Computed values

Crystal & Space group & System & Functional & Remark & Static permittivity & measured \\
\hline
MgZn2O3 & P-3m1 & - & PBE+D4 & - & 20.8 & - \\
B1 AgCl & - & - & DFT-LDA & - & 11.5 & static permittivity 11.2 (293 K, at 10 kHz) \\
MgZnTe2 & P3m1 & - & DFT (PBE) & doubtful & 10.0 & - \\
K$_2$HF & #123 & +3% biaxial strain in the (110) plane & r2SCAN meta-GGA & - & 8.0 & - \\